Simulation summary

Within r2SCAN+U, Ca2Co3O8 in #2 is found to have an O a-axis RMS displacement at 298 K of 0.074 Å, an rms vibrational amplitude of O in the b direction at 298 K of 0.076 Å and a u_rms,∥c(O, 298 K) of 0.077 Å.
Within r2SCAN+U, CaMnSnO4 in #74 is found to have an ω_max of 662 cm-1, a highest long-wavelength LO phonon frequency ω_LO of 662 cm-1, an average phonon frequency ⟨ω⟩ of 324 cm-1, an equivalent Debye temperature for the first phonon frequency moment of 621 K, a maximum phonon gap of 0 cm-1 and an E_ZPE of 60.2 meV/atom.
Y3Pd2Si3 in Cmcm was studied in HSE06 with spin–orbit coupling, where its Seebeck coefficient at zero doping and T = 300 K equals 3 uV/K, its Seebeck coefficient at zero doping and T = 600 K equals 6 uV/K and its Seebeck coefficient at zero doping and T = 900 K equals 11 uV/K.
Within HSE06 with spin–orbit coupling, free carriers (electrons) in CuAsO3 in #148 is found to have a thermopower S with 1e+18 carriers/cm³ at 900 K of -356 uV/K, a thermopower S with 1e+19 carriers/cm³ at 900 K of -262 uV/K and a thermopower S with 1e+20 carriers/cm³ at 900 K of -104 uV/K.